With r2SCAN meta-GGA, we obtain for a neutral Te-site vacancy in AgAlTe2 (R-3m) (52-atom cell, from the pure elements) a defect formation energy of 1.00 eV.